Calculated properties

At the SOGGA level, BaAuAl6 [P4/mmm] (remark: without LO-TO splitting) shows a maximum zone-center phonon frequency (no LO-TO splitting) of 387 cm^-1.

At the PBEsol level, ordered Cd0.5Zn0.5Te [Pmm2] (remark: without LO-TO splitting) shows a maximum zone-center phonon frequency (no LO-TO splitting) of 188 cm^-1.